Compound; Space group; Case; Functional; Energy relative to the unstrained cell [meV/atom]; Mean in-plane stress, positive in tension [GPa]
ordered Sn0.25Si0.25Ge0.5O2; P-1; biaxially strained by +1% in the (001) plane, cell otherwise fixed; rigid-ion Morse (force field); 3.729; 5.985
WGeSi; I4mm; -1.5% (001) biaxial strain; PET-MAD-S 1.6 (machine-learned potential); 8.427; -6.590